Calculated properties

RbAgTiTe$_3$ (P2$_1$/m, #11) | r2SCAN+rVV10 | energy of formation: -0.80 eV/atom
C$_8$H$_{24}$FeN$_2$Se$_{10}$Sn$_4$ (I$\bar{4}$, #82) | r2SCAN+rVV10 | gap slope with pressure: 12.4 meV/GPa | theoretical gap slope with log volume: -0.18 eV | theoretical least direct gap slope with log volume: -0.52 eV | log moment slope with log volume: 0.02 | hydrostatic bulk modulus: 14.7 GPa
CaYIn (P3m1) | r2SCAN | interband ε2 (3 eV): 8.3 | interband ε2 (5 eV): 5.0
C7H14O2Cl2 (P1) | r2SCAN+rVV10 | energy above hull: 132 meV/atom | cohesive energy: 4.16 eV/atom | density: 1.43 g/cm³
Sc4Nb2In3N3 (C2/c) | r2SCAN | plasma frequency: 2.65 eV | rms Fermi velocity: 4.29 ×10⁵ m/s | resistivity times mean free path: 32.4 ×10⁻¹⁶ Ω m² | lowest plasma frequency: 1.08 eV | highest plasma frequency: 3.25 eV | resistivity times mean free path along best axis: 22.2 ×10⁻¹⁶ Ω m²
Fe$_5$RhIr$_2$ (I4/mmm, #139) | r2SCAN | wavelength (dip in reflectance): 660 nm | reflectance (dip in reflectance): 52 %
Fr$_2$Cu$_2$VTe$_4$ (C222, #21) | r2SCAN+rVV10 | plasma frequency: 1.19 eV | rms Fermi velocity: 2.58 ×10⁵ m/s | resistivity times mean free path: 90.3 ×10⁻¹⁶ Ω m² | lowest plasma frequency: 0.36 eV | highest plasma frequency: 1.46 eV | resistivity times mean free path along best axis: 60.8 ×10⁻¹⁶ Ω m²
Sr$_2$NiAuP$_2$ (P$\bar{6}$m2, #187) | r2SCAN | energy of formation: -0.96 eV/atom
Ca$_6$N$_3$Br$_2$Cl (P$\bar{3}$m1, #164) | r2SCAN | hole mass (in the ab plane): 4.3 m_e | hole mass (along c): 37 m_e
Ag$_4$BeF$_6$ (Cc, #9) | r2SCAN | nearest neighbours (Be–F): 1.54 Å | nearest neighbours (Ag–F): 2.20 Å
ordered SnTe$_{0.5}$Se$_{0.5}$ (R3m, #160) | r2SCAN+rVV10 | mean Bader charge (Sn): 0.75 e | mean Bader charge (Te): -0.64 e | mean Bader charge (Se): -0.86 e
C$_{16}$H$_{14}$O$_7$ (P$\bar{1}$, #2) | r2SCAN+rVV10 | nearest neighbours (C–H): 1.08 Å | nearest neighbours (C–O): 1.21 Å | nearest neighbours (C–C): 1.37 Å
RbHg$_2$InS$_4$ (I222, #23) | r2SCAN+rVV10 | field gradient Vzz (Rb): 2.17 ×10²¹ V/m² | field gradient's asymmetry (Rb): 0.39 | quadrupole coupling size (Rb): 7.02 MHz | highest NQR line (Rb): 3.60 MHz | field gradient Vzz (In): 2.18 ×10²¹ V/m² | field gradient's asymmetry (In): 0.04
K2Au2SnS4 (P-1) | r2SCAN+rVV10 shifted to the HSE06 gap | refractive index at long wavelengths: 2.26 | electronic permittivity: 5.09 | refractive index at 589 nm: 2.38 | birefringence at long wavelengths: 0.146 | birefringence at 589 nm: 0.153 | Abbe number: 13
Na$_3$Ni$_2$GaO$_6$ (C2/m, #12) | HSE06 | theoretical least direct gap: 2.45 eV
C$_{19}$H$_{11}$BrN$_2$O$_3$ (P$\bar{1}$, #2) | r2SCAN | r2SCAN gap without the coupling: 2.30 eV
GdPtAs (P6$_3$/mmc, #194) | r2SCAN | bulk modulus: 119 GPa
Eu(BH4)2 (Pbcn) | r2SCAN | bulk modulus: 22 GPa
La$_2$Ag$_2$O$_2$SeS (P4mm, #99) | r2SCAN | theoretical least direct gap: 1.70 eV
C$_9$H$_5$NO$_3$ (Pbcn, #60) | r2SCAN+rVV10 | electrons per atom (filled shells, C 2p): 2.4 | band centre from the valence band top (filled shells, C 2p): -5.82 eV | electrons per atom (filled shells, H 1s): 0.6 | band centre from the valence band top (filled shells, H 1s): -6.62 eV | electrons per atom (filled shells, O 2p): 4.6 | band centre from the valence band top (filled shells, O 2p): -4.12 eV
K$_2$TbErSe$_4$ (P2/m, #10) | r2SCAN+rVV10 | distance to the next valence band: 0.00 eV
CaAgBiTe3 (P21/m) | r2SCAN+rVV10 | electron mass (along b): 0.16 m_e | electron mass (at 2° from a): 0.40 m_e | electron mass (at 2° from the normal to the ab plane): 2.1 m_e
Pr$_3$Si$_2$S$_8$Cl (C2/c, #15) | r2SCAN shifted to the HSE06 gap (remark: 4f levels left out) | onset of direct absorption at 1 per μm: 3.93 eV | theoretical onset above band gap: 0.18 eV | onset of direct absorption at 10 per μm: 4.24 eV | direct absorption at 589 nm: 0.00 per μm | efficiency of an ideal solar cell 0.5 μm thick by direct absorption: 0.1 %
KNaGeF6 (Pnma) | r2SCAN | electrons per atom (filled shells, F 2p): 5.6 | band centre from the valence band top (filled shells, F 2p): -1.37 eV
TiW(PO4)3 (R3c) | r2SCAN+U | nearest neighbours (P–O): 1.51 Å | nearest neighbours (Ti–O): 1.92 Å | nearest neighbours (W–O): 1.94 Å
Ba$_6$MgAl$_2$ (Immm, #71) | r2SCAN | volume: 47.4 Å³/atom
LaYGa$_6$ (P$\bar{6}$m2, #187) | r2SCAN | reflectance (450 nm): 63 % | reflectance (550 nm): 68 % | reflectance (633 nm): 69 % | reflectance (650 nm): 69 %
La$_2$Pd$_4$CuSi$_3$ (P$\bar{4}$m2, #115) | r2SCAN | energy of formation: -0.85 eV/atom
YHfAg$_6$ (Pmm2, #25) | r2SCAN | shear modulus: 34.8 GPa | Young's modulus: 93.7 GPa | Poisson ratio: 0.35 | density: 10 g/cm³ | hydrostatic bulk modulus: 102 GPa | universal anisotropy index: 0.35
C$_{17}$H$_{16}$O$_4$ (P1, #1) | r2SCAN+rVV10 | electron mass (at 2° from a): 2.3 m_e | electron mass (at 3° from the normal to the ac plane): 42 m_e
NaTbP4O12 (P21/c) | r2SCAN | energy of formation: -2.66 eV/atom
Sc$_2$NiSn (P2$_1$/m, #11) | r2SCAN | energy of formation: -0.59 eV/atom